Simulation summary

Within r2SCAN+rVV10, the reaction Si-O + H2 → Si-H + H-O of one molecule with one Si-O bond in compacted SiO2 glass (at one 1.61 Å bond picked as typical, with the attacked Si bonded to 4 O, and the leaving O to 2 Si at an angle of 142° to the bond) (remark: this method missed its lab check on reaction energies; the glass is a bond-switching model) is found to have a ΔrG at 25 °C and gas partial pressures of 1 bar each of 2.30 eV, a ΔrG at 400 °C and gas partial pressures of 1 bar each of 2.78 eV and a ΔrG at 900 °C and gas partial pressures of 1 bar each of 3.42 eV.

An O atom (neighbours Ga at 1.80 Å (which has 4 O), Ga at 1.81 Å (4 O), Zn at 2.01 Å (4 O)) in amorphous Ga-Zn mixed oxide with a molar Ga-to-Zn ratio of 2:1 (defect-free, quenched sample 3, 1 eV broadening, energy scale calibrated to ZnO's measured peak) was studied in r2SCAN with half a core hole (remark: not checked against measurements; a learned potential made the glass), where its O K-edge σ_abs at peak 1 of 3 equals 0.92 Mb, its σ_abs at O K-edge peak 2 of 3 equals 1.25 Mb and its O K-edge XAS peak height (absolute cross section, 3rd of 3 peaks) equals 0.54 Mb.

The H–N complex (H(i)–N(O)) in bixbyite diindium trioxide (net spin 1 μB at charge +1 and 0 μB at charge 0, in a metastable form at charge +1) was studied in HSE06 + one-dimensional multiphonon theory (remark: one charge is never the lowest (negative U); other routes probably dominate; depends on where the coupling is taken; such values missed their lab check badly, and real capture can be far faster), where its direct multiphonon electron capture cross-section at 300 K, charge state +1 equals 4.3e-17 cm², its direct multiphonon electron capture cross-section at 150 K, charge state +1 equals 2.1e-17 cm², its direct multiphonon electron capture cross-section at 450 K, charge state +1 equals 7.6e-17 cm², its electron capture coefficient Cn at 300 K by direct multiphonon capture, initial charge state +1 equals 1.1e-09 cm³/s and its Eσ for electron capture near 300 K, initial charge state q = +1 equals 0.04 eV.

The band of the skeletal bend at C bonded to Mo and O (mixed with the skeletal bend at Mo bonded to five C and O; the 2nd highest in wavenumber of 4 such; one mode per cell) at the reacting site after the step Mo(CO)6 → Mo(CO)5* + CO on hydroxylated monoclinic HfO2(-111), with 2.3 terminal OH and 2.3 bridging OH per nm² (1.3 nm² cell) was studied in GGA-PBEsol (remark: such values missed their lab check in r2SCAN+rVV10; the product may have lower forms), where its ω_harm equals 460 cm⁻¹.

Within r2SCAN+rVV10//rev-vdW-DF2, CH3NCH2 adsorbed on Pt(111) (remark: the same calculation in rev-vdW-DF2 missed its lab check on binding energies) is found to have a harmonic ΔG_ads at 200 °C, 10 Pa of -0.58 eV, a harmonic ΔG_ads at 300 °C, 10 Pa of -0.29 eV and a harmonic ΔG_ads at 400 °C, 10 Pa of -0.01 eV.

gaseous Hf(OMe)4(thf) (name: tetramethoxo(tetrahydrofuran)hafnium) was studied in G0W0@ωB97X-D3(BJ)//ωB97X-D3(BJ) (remark: not checked against measurements), where its electron binding energy of occupied level 1, numbered downward from the highest with degenerate levels taken together equals 9.6 eV, its electron binding energy of occupied level 2, numbered downward from the highest with degenerate levels taken together equals 9.9 eV, its electron binding energy of occupied level 3, numbered downward from the highest with degenerate levels taken together equals 10.2 eV, its electron binding energy of occupied level 4, numbered downward from the highest with degenerate levels taken together equals 10.6 eV, its electron binding energy of occupied level 5, numbered downward from the highest with degenerate levels taken together equals 11.1 eV and its electron binding energy of occupied level 6, numbered downward from the highest with degenerate levels taken together equals 12.2 eV.

the reaction RuCp2* → Ru(cyclo[CCHCHCHCH])(Cp)* + H* on Ru(10-15) precovered with 8.9 NH per nm² (1.69 nm² cell) was studied in rev-vdW-DF2 (remark: this method missed its lab check on clean surfaces' barriers), where its activation energy from the adsorbed reactant equals 0.64 eV.

Within r²SCAN, the vacancy–Ca complex (V(Al)–Ca(Al)) in AlN (aluminium nitride) (net spin 2 μB at charge -2 and 1 μB at charge -3, in a metastable form at charge -2) (remark: the pair isn't bound at some charges) is found to have a mass-weighted atomic displacement between the relaxed -2 and -3 charge states of 1.11 amu^½ Å and a ΔR_max between charge states -2 and -3 of 0.09 Å.